First-principles data

r2SCAN predicts that a Ga_Al-V_O pair in α-alumina (global-minimum configuration found for each charge state) (remark: the supercell may bias an open shell's anisotropy; not checked against measurements) has a strain derivative of the defect formation energy, dE_f/dε, for biaxial tension in the (001) plane, q = -1, EF at the VBM of -160 meV/%, a dE_f/dε for uniaxial stress ∥ [100] (ε > 0 in tension, q = -1, EF = E_VBM, min. over orientations) of -109 meV/% and a max. dE_f/dε over orientations (uniaxial stress ∥ [100], tensile ε > 0, q = -1, EF = E_VBM) of 21 meV/%.
r2SCAN predicts that C on O's site next to Ca on Hf's site in monoclinic HfO2 (P21/c) (in its lowest form at each charge) (remark: the supercell may bias an open shell's anisotropy; not checked against measurements) has a strain derivative of the defect formation energy, dE_f/dε, for biaxial tension in the (001) plane, q = -1, EF at the VBM of -292 meV/% and a ∂E_form/∂ε for [100] uniaxial loading with free lateral relaxation, tensile strain positive, charge -1, Fermi energy at the VBM of -156 meV/%.
DD-r2SCAN gives Ni on Hf's site in HfSiO4 (I41/amd) (in its lowest form at each charge) (remark: the supercell may bias an open shell's anisotropy; not checked against measurements) a strain derivative of the defect formation energy, dE_f/dε, for biaxial tension in the (001) plane, q = -2, EF at the VBM of 36 meV/%, a dE_f/dε for uniaxial stress ∥ [100] (ε > 0 in tension, q = -2, EF = E_VBM, min. over orientations) of 16 meV/% and a max. dE_f/dε over orientations (uniaxial stress ∥ [100], tensile ε > 0, q = -2, EF = E_VBM) of 18 meV/%.
DD-r2SCAN predicts that a Cl_O-Fe_Ga pair in beta-gallium oxide (C2/m) (global-minimum configuration found for each charge state) (remark: the supercell may bias an open shell's anisotropy; not checked against measurements) has a rate of change of formation energy with (001) in-plane biaxial tensile strain at charge 0 of -197 meV/% and a strain derivative of the defect formation energy under uniaxial tension along [100], charge state 0 of -32 meV/%.
r2SCAN predicts that a Hf_Si-Oᵢ pair in α-quartz silica (global-minimum configuration found for each charge state) (remark: the supercell may bias an open shell's anisotropy; not checked against measurements) has a strain derivative of the defect formation energy, dE_f/dε, for biaxial tension in the (001) plane, q = -1, EF at the VBM of -130 meV/%, a dE_f/dε for uniaxial stress ∥ [100] (ε > 0 in tension, q = -1, EF = E_VBM, min. over orientations) of -97 meV/% and a max. dE_f/dε over orientations (uniaxial stress ∥ [100], tensile ε > 0, q = -1, EF = E_VBM) of -4 meV/%.